DFT results

- perovskite CaTiO3 with 2 K for Ca and 1 O vacancy in 8 formula units, lowest arrangement found, stress-free, space group Pm, pseudocubic axes a ≤ b ≤ c, single domain at 0 K and fixed strain: DFT (PBEsol) (remark: the same calculation in r2SCAN+rVV10 missed its lab check; the perovskite cell's tilts and polarity may come from its cation order; a very soft mode makes the permittivity uncertain along one axis; functionals disagree over twofold along one direction; the cell is polar, so this may be a frozen ferroelectric's response; r2SCAN+rVV10 overestimates undoped CaTiO3's permittivity) orientationally averaged static dielectric constant 295, static k-value in the a direction 700, total (electronic + ionic) dielectric constant along b 101, c-axis static dielectric constant 85.3
- vacancy-compensated Ca-doped Pca2₁ Hf₀.₂₅Zr₀.₇₅O₂, Ca on 6.25% of cation sites and vacancies on 3.12% of O sites, zero external stress, random alloy modelled by one Zr₂₃Hf₇Ca₂O₆₂ SQS: DFT (LDA) mean static dielectric constant at fixed strain 24.0, clamped static relative permittivity along a (long axis) 20.6, ε22^S (static) 24.6, static dielectric tensor component ε33 at fixed strain, with 3 along the polar axis c 26.8
- polar orthorhombic (Pca21) HfO2 with Mg on 6.25% of the cation sites and compensating vacancies on 3.12% of the O sites, (001) film at -2% biaxial strain, one quasi-random Hf30Mg2O62 cell: DFT (PBEsol) (remark: not checked against measurements) mean static dielectric constant at fixed strain 21.7, κ along the surface normal of the film (static, fixed strain) 24.5, tr(ε∞)/3 5.00, clamped static relative permittivity along a (long axis) 18.9, ε22^S (static) 21.9, static dielectric tensor component ε33 at fixed strain, with 3 along the polar axis c 24.5
- dysprosium- and fluorine-doped TiO₂ anatase (1 Dy in place of titanium and 1 F in place of oxygen in 16 formula units), minimum-energy configuration among those examined, no residual stress, sp. gr. P1, anatase parent-cell axes (a ≤ b), monodomain at constant strain and 0 K: DFT (LDA) (remark: the same calculation in r2SCAN+rVV10 missed its lab check; a very soft mode makes the permittivity uncertain along one axis; functionals give different space groups; the cell is polar, so this may be a frozen ferroelectric's response) orientationally averaged static dielectric constant 78.1, static k-value in the a direction 45.1, total (electronic + ionic) dielectric constant along b 163, c-axis static dielectric constant 25.9